{"compound": "SiO2 on Si(110)", "system": "interstitial H (charge -1; 0.1 Å into the Si from the interface; nearest its centre are H at 0.0 Å, Si at 1.5 Å and O at 2.3 Å) in a stack", "method": "PBEsol on HSE06 geometries", "remark": "atoms' shifts narrowly missed their lab check; one small model of the interface", "initial-state Si 2p binding-energy shift caused by the defect (one atom 3.1 Å from the defect's centre, the higher in value of 2 sorts there) [eV]": -0.28, "initial-state O 1s binding-energy shift caused by the defect (one atom 3.2 Å from the defect's centre) [eV]": -0.24, "initial-state O 1s binding-energy shift caused by the defect (one atom 3.4 Å from the defect's centre) [eV]": -0.35, "initial-state Si 2p binding-energy shift caused by the defect (one atom 3.4 Å from the defect's centre) [eV]": -0.71, "initial-state O 1s binding-energy shift caused by the defect (one atom 3.5 Å from the defect's centre) [eV]": -0.34, "initial-state Si 2p binding-energy shift caused by the defect (one atom 3.5 Å from the defect's centre) [eV]": -0.37}